Computed values

At the r2SCAN+rVV10 level, a freestanding HfO2 membrane with (110) faces and 8 cation layers, derived from the monoclinic P21/c polymorph (biaxial strain ε = +1.5%, bare surfaces) (remark: not checked against measurements) shows a mean cation–O bond length for 2-coordinate O at the surface of 1.98 Å, an avg. Bader charge of surface O (CN = 2) of -1.25 e, a mean cation–O bond length for 3-coordinate O at the surface of 2.11 Å and an avg. Bader charge of surface O (CN = 3) of -1.31 e.
According to r2SCAN+rVV10, a polar o-phase (Pca21) Hf0.5Zr0.5O2 (001) film with 3 layers of metal ions and vacuum on both sides (P ∥ c, alternating Hf/Zr planes, 1 × (OH⁻ on the P+ face, H⁺ on the P− face) adsorbed per 26 Å²) (remark: not checked against measurements) has an average M–O_2c bond length on the positive polar face of 2.00 Å, an average Bader charge of O_2c on the P+ surface of -1.29 e, an average M–O_4c bond length on the positive polar face of 2.23 Å, an average Bader charge of O_4c on the P+ surface of -1.35 e, a mean bond distance to the cations for 2-coordinate OH on the positively polarised face of 2.23 Å and a mean q_Bader of OH bound to 2 cations (P+ surface) of -0.71 e.